Simulation summary

- CuNb2O6 (space group P-1), Fe substituting for Cu, 1 in 4: DFT-r2SCAN (remark: not the ground state) ΔE_sub -1.6 eV
- RbKAgP (space group Amm2), Sr substituting for Rb, 1 in 8: DFT-r2SCAN (remark: doubtful) ΔE_sub 0.1 eV
- orthorhombic LaHfNO2 (space group I2_12_12_1, No. 24), sulfur substituting for nitrogen, 1 out of 6: r2SCAN+D3(BJ)-ATM (remark: doubtful: it includes the strain energy of another functional's geometry) ΔE_sub 1.7 eV
- triclinic Sr2B2S5 (space group P1, No. 1), silver substituting for strontium (8-fold site), 1 out of 8: DFT-HSE06 ΔE_sub 5.6 eV
- tetragonal LaFeCN (space group P4/nmm, No. 129), manganese substituting for iron, 1 out of 8: DFT-PBEsol (remark: doubtful: the cells may be in different spin or electronic states, so their differences needn't come from the stated change) ΔE_sub 0.2 eV
- TiGeO4 (space group P21212), Si substituting for Ge, 1 in 8: r2SCAN+D3(BJ)+SOC (remark: doubtful: the cell isn't fully relaxed) ΔE_sub -2.8 eV
- MnIn2S2Se2 (space group Cm), Bi substituting for Mn, 1 in 4: vdW-DF2 (remark: doubtful: it includes the strain energy of another functional's geometry) ΔE_sub 0.7 eV
- Ni3In (space group P63/mmc), Si substituting for In, 1 in 6: DFT-HSE06 (remark: doubtful: it includes the strain energy of another functional's geometry) ΔE_sub -0.7 eV
- rhombohedral Ga4Al3P7 (space group R3, No. 146), oxygen substituting for phosphorus (site 3 of 3), 1 out of 21: DFT-PBEsol ΔE_sub -0.5 eV
- Zr2B (space group R-3m), S substituting for B, 1 in 8: BEEF-vdW ΔE_sub 2.3 eV
- tetragonal Co2B (space group I4/mcm, No. 140), germanium substituting for cobalt, 1 out of 16: DFT-PBEsol ΔE_sub 0.7 eV
- triclinic Pb3Sn3S4Se2 (space group P-1, No. 2), gold substituting for tin (next to 3 S and 3 Se), 1 out of 9: DFT-r2SCAN (remark: doubtful: the cells may differ in a second way, such as a distortion that only some of them made, so their differences needn't come from the stated change) ΔE_sub 1.0 eV